Simulation summary

We ran a mean-field microkinetic model on r2SCAN+rVV10//rev-vdW-DF2 (worse than guessing on published processes) on thermal ALD of TiAl on Al-terminated γ-TiAl(110) from Ti(N(CH3)2)3Cp, then AlH3(N(CH3)3) (doses: 10 Pa for 2 s then 100 Pa for 10 s, with 5 s purges) (remark: this model missed its lab check; the model has no sink for the precursor's carbon, so any that stays limits growth; some by-products' volatility is assumed; saturation is unsure, as dense layers rebuild the surface; the slab's lower magnetic state isn't used; the cycles deposit an excess of the co-reactant's metal, off the film's composition, with solid AlN favoured; the co-reactant alone keeps depositing its own metal) and found that its net Ti GPC at 400 °C is 0.19 atoms/nm².